Compound & Space group & System & Theory & Result \\
\hline
Pb2CuMgO4 & P4/mmm & - & LDA+U & density of states N(E) averaged over approximately EF ± 0.2 eV 0.109 states/eV per atom \\
Fe6CoPt & No. 123 & -1% uniaxial deformation along [110] & revPBE & density of states N(E) averaged over approximately EF ± 0.2 eV 0.618 states/eV per atom; spin polarisation in the vicinity of the Fermi level -46.56 %; largest atomic spin magnetic moment 2.722 μB \\